First-principles data

compound, space group, case, theory, remark, result
Ge–N bond breaking by HF(aq) aided by H₃O⁺(aq) at an oxidized germanium nitride surface (cluster model: Ge(OH)₃-NHGe(OH)₃), -, "explicit solvation by 3 extra waters, 1 molar etchant in preassociated form, associative channel", ωB97M-V/SMD//B3LYP-D4, this method missed its lab check, electronic energy change on forming the reactant complex from the isolated reactants -70.3 kJ mol⁻¹; electronic energy of TS1 (Ge–F bond formation) relative to the isolated reactants -68.6 kJ mol⁻¹; Eel(adduct intermediate) − Eel(separated reactants) -125.1 kJ mol⁻¹; electronic energy of the germanium–nitrogen bond cleavage transition state (TS2) referenced to the infinitely separated reactants -84.0 kJ mol⁻¹; ΔE_elec of the product complex vs. separated reactants -134.4 kJ mol⁻¹
"fluorinated bixbyite In2O3(111), with 3.4 F per nm²", -, "ligand transfer F* + Si(CH3)3(NMe2) → NMe2* + SiF(CH3)3, which hands NMe2 to a top In atom (originally bonded to 3 O and 3 F), 1.78 nm² cell", rev-vdW-DF2//r2SCAN+rVV10, r2SCAN+rVV10 missed its lab check on barriers; a higher saddle may lie on the way; the barrier may be largely the molecule's release from another site, "reaction barrier with respect to the adsorbed reactant 1.79 eV; apparent activation barrier relative to the separated reactants 0.96 eV; Ea,rev (from the adsorbed products) 0.55 eV"
"otherwise H-terminated Si₀.₇₅Ge₀.₂₅(001)-(2×1), coherently strained to Si (−1.0% strain)", -, "reaction SiH2Cl2(g) → SiH2Cl* + Cl* (dissociative adsorption; SiH2Cl goes to the Ge atom and Cl to the Si atom) at the two atoms of one dimer (bare Si and bare Ge), 2.36 nm² supercell", r2SCAN+rVV10, one random arrangement of the alloy, "zero-point vibrational energy (ZPVE) correction to the barrier height, measured from the adsorbed state -0.01 eV; zero-point vibrational energy (ZPVE) correction to the TS energy, relative to the separated reactants 0.00 eV; ΔZPE_ads before reaction 0.01 eV; ZPE correction to the reaction energy, separated reactants → product 0.02 eV"
Al₂SiO₅ on (0001) GaN, -, N atom (bonded to 1 Si at 1.89 Å and 3 Ga at 1.93 to 2.01 Å; 0.8 Å into the GaN from the interface at the N face (000-1) of GaN) in a stack, r2SCAN ΔSCF on HSE06 geometries, atoms' shifts narrowly missed their lab check; one small model of the interface, N 1s XPS peak shift toward higher binding energy from the average position inside the GaN 0.26 eV
cubic Li₂PtIn, F4̄3m, "no grain boundaries, completely diffuse surface scattering, orientation average", r2SCAN+SOC + a Boltzmann size-effect model, not checked against measurements; its bulk resistivity comes from a calculation that missed its lab check, thin-film resistivity at 295 K and 5 nm thickness 18.5 μΩ cm; thin-film resistivity at 295 K and 10 nm thickness 14.0 μΩ cm; thin-film resistivity at 295 K and 20 nm thickness 11.7 μΩ cm; thin-film resistivity at 295 K and 50 nm thickness 10.2 μΩ cm
gaseous Al(NCO)3, -, name: tris(isocyanato)aluminium, B2GP-PLYP-D3(BJ)//ωB97X-D3(BJ), not checked against measurements, vertical ionization energy 10.91 eV; adiabatic IP 10.85 eV; vertical electron affinity 0.11 eV; EA_ad 1.48 eV; anion vertical detachment energy 2.86 eV
bare (110) face of molybdenum, -, "reaction MoCp2H2 → MoH(C5H5)2* + H* (MoCp2H2 = bis(cyclopentadienyl)dihydridomolybdenum) at a full inhibitor layer of bis(dimethylamino)dimethylsilane (bound by SiMe2(NMe2)2 → SiC6H17N2* + ½ H2; 2.0 per nm²), in-plane cell area 1.54 nm², pressure of the gas 10 Pa", transition-state theory on r2SCAN+rVV10, "not checked against measurements; from a constrained structure, not a true saddle; the inhibitors move aside, over an unknown barrier; the top may be a constrained point on the way into the layer; with estimated vibrations", "log₁₀ of the Arrhenius prefactor for the surface reaction starting from the adsorbed state, in s⁻¹, at 250 °C 12.1; lg(k/s⁻¹) for the reaction starting from the adsorbed state, 250 °C -2.2"
polar o-phase of Hf₀.₅Zr₀.₅O₂ (Pca2₁), -, "(001)-oriented film at 0% biaxial strain, single Hf₁₆Zr₁₆O₆₄ special quasirandom structure", r2SCAN+rVV10, -, volumetric mass density 8.272 g/cm^3; effective polar phonon frequency 310 1/cm
"silanol-terminated SiO₂ (α-cristobalite, (101) face) with 4.9 single ≡Si–OH sites per nm²", -, "C atom (in C12H15HfS; bonded to 3 H and C; one of 2 alike) of the adsorbed product of the step O-Hf(MeCp)2(OMe)* + H2S → O-Hf(MeCp)2(SH)* + MeOH (earlier: Hf(MeCp)2Me(OMe) binds at O-H and loses Me as CH4), at a coverage of 0.61/nm²", PBEsol ΔSCF on r2SCAN+rVV10 geometries, "its lab check passed, but had no case like this; the product may have lower forms", "C 1s core-level binding energy (CLBE, from the surface's pre-adsorption vacuum level, aligned to one measured peak) 290.27 eV"
CH₃ on the nitrogen site in freestanding monolayer h-BN, -, -, dielectric-dependent range-separated hybrid r2SCAN, the same atoms are lower as another defect; such values missed their lab check, (+2/0) CTL above the VBM 0.42 eV; vacuum-referenced (+2/0) charge transition level -7.43 eV; (0/-2) CTL above the VBM 7.15 eV; vacuum-referenced (0/-2) charge transition level -0.70 eV
CH₂C(C)CH₂ on Ru(101̄5), -, -, optB88-vdW//rev-vdW-DF2, the same calculation in rev-vdW-DF2 missed its lab check, "E_f (vs. CH₄(g), H₂(g)) 2.21 eV"
F occupying the oxygen site in a-InGaZnO₄ cooled from the melt at 3 K/ps, -, "q = +1, fluoride, d(F–Zn) = 2.03 Å, d(F–In) = 2.12 Å", r²SCAN, a learned potential made the glass, "ω_max of the defect (harmonic, host fixed) 408 1/cm; Bader effective charge of that F -0.80 e"
ferroelectric LiTaO₃, R3c, Al dopant on a Ta site (Al_Ta), DD-RSH-CAM, a charge may not be stable, (+3/+2) CTL above the VBM 1.97 eV; (+3/+2) CTL below the CBM 4.65 eV; (+2/+1) CTL above the VBM 2.10 eV; (+2/+1) CTL below the CBM 4.52 eV
amorphous oxide of In and Ga in the atomic ratio 1:1, -, "Ga atom (bonded to 6 O; 3.30 Å from the defect) at an O vacancy holding two H (charge +2; as one H on metal and a hydroxyl; the missing O was bonded to 1 In and 2 Ga; nearest metals Ga at 1.6 Å, In at 2.1 Å, Ga at 2.7 Å, Ga at 3.0 Å and In at 3.2 Å)", r²SCAN, such values missed their lab check; a learned potential made the glass, ⁷¹Ga quadrupole coupling C_Q (eQV_zz/h) -13.6 MHz; quadrupolar asymmetry parameter ηQ 0.51
reaction Ti(N(CH3)2)2Cp(NH)* → Ti(N(CH3)2)Cp(NH)* + N(CH3)2* on N/Ti-terminated TiN(100), -, -, harmonic transition-state theory on optB88-vdW//rev-vdW-DF2, the same calculation in rev-vdW-DF2 missed its lab check on barriers, "log10(kf/s⁻¹) at 200 °C 7.3; log10(kf/s⁻¹) at 300 °C 8.3; log10(kf/s⁻¹) at 400 °C 9.0; log₁₀(k_−1/s⁻¹), reverse step, per site with θ = 1 for each reacting adsorbate, T = 300 °C 1.5"
"wurtzite GaN alloyed with Sc at 41.7% of cation sites, where Sc-containing and Sc-free basal cation planes alternate", -, fully relaxed Ga₂₈Sc₂₀N₄₈ supercell, PBEsol, the same calculation in HSE06 missed its lab check, calculated VBM–CBM gap (counting any defect levels) 2.25 eV
gaseous nBuOH, -, name: 1-butanol, binary-encounter-Bethe (BEB) theory on Hartree-Fock orbitals with an ωB97M-V threshold, not checked against measurements, total EI cross section (12 eV) 0.155 Å²; total EI cross section (15 eV) 1.04 Å²; total EI cross section (20 eV) 3.56 Å²; total EI cross section (30 eV) 7.68 Å²; total EI cross section (50 eV) 11.4 Å²; total EI cross section (70 eV) 12.3 Å²
ClF₃ adsorbate on hydroxylated rutile SnO₂(110) with surface densities of 4.7 nm⁻² terminal OH and 4.7 nm⁻² bridging OH, -, molecularly adsorbed at 0.78 per nm², r2SCAN+rVV10, a bond of the surface opens, Bader net charge on the adsorbed molecule or its fragments -0.31 e; vacuum level shift upon adsorption 0.48 eV
PH₃* → PH₂* + H* on the Si-terminated tetragonal MoSi₂(112) surface, -, -, harmonic transition-state theory on RPBE//rev-vdW-DF2, the saddle has no imaginary mode on a rigid slab, "log10(kf/s⁻¹) at 200 °C 7.9; log10(kf/s⁻¹) at 300 °C 8.5; log10(kf/s⁻¹) at 400 °C 8.8; log₁₀(k_−1/s⁻¹), reverse step, per site with θ = 1 for each reacting adsorbate, T = 300 °C 0.9; base-10 logarithm of the reactive sticking coefficient at 300 °C -5.3"
"free-standing Hf₀.₅Zr₀.₅O₂ slab (parent phase: tetragonal P42/nmc, orientation: (100), cation layers: 8)", -, "uncapped, strained -3% along both in-plane axes, Hf and Zr each occupying every other cation plane, face indexed on a 3.6 × 3.6 × 5.2 Å lattice", r2SCAN+rVV10, "not checked against measurements; the film left that phase as it relaxed, and what it became depends on the search", mean M–(μ_2-O) bond distance on the face with the higher vacuum energy level 2.03 Å; ⟨q_Bader⟩ of O bound to 2 cations at the higher-E_vac surface -1.24 e; mean M–(μ_3-O) bond distance on the face with the higher vacuum energy level 2.13 Å; ⟨q_Bader⟩ of O bound to 3 cations at the higher-E_vac surface -1.30 e
gas-phase reaction LaH3 + H2O → LaH2(OH) + H2, -, -, PBE0-D3(BJ), not checked against measurements; the reactants first form a complex; the barrier from the reactants' complex may be much higher, "HTS − ΣH(separated reactants) at 298 K, one step -99.1 kJ mol⁻¹; entropy of the transition state relative to the separated reactants at 298 K and 1 bar, single step -128 J/(mol K)"
elementary step CCHCCHCO* + * → CHCCHC* + CO* on Ni(111), -, -, rev-vdW-DF2, not checked against measurements, ΔE of reaction with adsorbates at infinite separation -0.75 eV
Nb₂GaC MAX phase, -, at the r2SCAN equilibrium geometry, LAK, -, ⟨vF⟩ 5.85 ×10⁵ m/s
amorphous In-Ga-Zn oxide (In:Ga:Zn = 2:1:1), -, "In atom (bonded to 6 O; 2.70 Å from the defect) at interstitial H (charge +1; as a hydroxyl; nearest metals In at 2.7 Å, In at 2.7 Å, In at 2.8 Å, In at 3.2 Å and Ga at 3.4 Å)", r²SCAN, "not checked against measurements; a learned potential made the glass; without the cell's charged background, about 0.2 eV higher per unit of positive charge; with the core hole its sign may differ", "initial-state chemical shift of the In 1s binding energy from its mean in the defect-free film 0.28 eV; ΔEB(In 1s, initial state) with respect to the same site in the defect-free cell 0.36 eV"